Computed values

a-SiO<sub>2</sub> slab with 4.1 surface OH per nm², reaction [C6H4N3]* + HfCp(NMe2)3 → NMe2* + [C6H4N3]Hf(C5H5)(NMe2)2 (HfCp(NMe2)3 = (cyclopentadienyl)tris(dimethylamido)hafnium) at a full inhibitor layer of benzotriazole (bound by benzotriazole + OH* → C6H4N3* + H2O; 2.1 per nm²), less one molecule per cell,, 1.45 nm² surface unit cell by r²SCAN+rVV10 (remark: an unconfirmed saddle; one patch of a glass that a learned potential made; the reference layer relaxed to a lower form; the slab has a lower form) => Bader charge of the reacting Si atom at the transition state 3.28 e, Bader charge of the reacting Hf atom at the transition state 2.39 e
amorphous Si<sub>3</sub>N<sub>4</sub> with 4.3 NH<sub>2</sub> and 4.3 NH per 100 Å² of surface, reaction WCl5 → WCl5* (in which the surface's Si-N bond parts), 1.16 nm² surface unit cell by r²SCAN+rVV10 (remark: one patch of a glass that a learned potential made; the slab has a lower form) => Bader charge of the reacting Si atom at the transition state 3.07 e, Bader charge of the reacting N atom at the transition state -1.72 e, Bader charge of the reacting W atom at the transition state 2.34 e, Bader charge of the reacting Cl atom at the transition state -0.67 e
(0001)-oriented 4H-SiC whose topmost Si atoms each carry one chemisorbed H, reaction Si-H* + MoO2Cl2 → Si-Cl* + MoHO2Cl, 0.98 nm² surface unit cell by r²SCAN+rVV10 (remark: on the hexagonally stacked one of this polytype's two terraces) => Bader charge of the reacting Si atom at the transition state 2.74 e, Bader charge of the reacting H atom at the transition state -0.51 e, Bader charge of the reacting Mo atom at the transition state 2.40 e, Bader charge of the reacting Cl atom at the transition state -0.61 e
bare W(110), reaction SiMe3Cl → SiC3H9* + Cl* (SiMe3Cl = chlorotrimethylsilane), 1.13 nm² cell by r²SCAN+rVV10 => Bader charge of the reacting Si atom at the transition state 2.66 e, Bader charge of the reacting Cl atom at the transition state -0.75 e
bare Cu(111), reaction C3H7Cl2Si* + H2O → C3H8Cl2Si + OH* at a full inhibitor layer of trichloro(propyl)silane (bound by Si(nPr)Cl3 → SiC3H7Cl2* + Cl*; 2.0 per nm²), 1.48 nm² cell by r²SCAN+rVV10 => Bader charge of the reacting Si atom at the transition state 2.25 e, Bader charge of the reacting O atom at the transition state -1.15 e, Bader charge of the reacting H atom at the transition state -0.03 e
amorphous TiO2 with 4.1 OH per nm², reaction O-[C4H12NSi]* + MoO2Cl2 → O-MoOCl2(O[C4H12NSi])* at a full inhibitor layer of bis(dimethylamino)dimethylsilane (bound by SiMe2(NMe2)2 + H* → SiC4H12N* + C2H7N; 2.0 per nm²), less one molecule per cell,, 1.46 nm² cell by r²SCAN+rVV10 (remark: one patch of a glass that a learned potential made) => Bader charge of the reacting Si atom at the transition state 3.07 e, Bader charge of the reacting Mo atom at the transition state 2.58 e